DFT results

A surface Ga atom (bonded to 5 O; 1.7 Å below the adsorbate-free surface's top heavy atom) beside the adsorbed product of the step TiCl4 → TiCl3* + Cl* on pristine β-Ga2O3(010) (θ = 0.73 nm⁻²) was studied in HSE06 ΔSCF on r2SCAN+rVV10 geometries (remark: its lab check passed, but had no case like this; the surface is metastable, as it has a lower form; the product may have lower forms), where its ΔBE(Ga 2p3/2) vs. the substrate peak equals 0.82 eV.

A Ga atom (in C2H6Ga; bonded to 2 C, and to 2 O of the surface) of reacted GaMe3 (split into C2H6Ga (on O) and CH3 (on Al)) on clean amorphous Al2O3 (θ = 0.90 nm⁻²) was studied in HSE06 ΔSCF on r2SCAN+rVV10 geometries (remark: not checked against measurements; one small patch, and a learned potential made the glass; other products may be lower), where its Ga 2p3/2 core-level shift with respect to Ga bound to 3 C in gaseous Ga(CH3)3 equals -0.22 eV.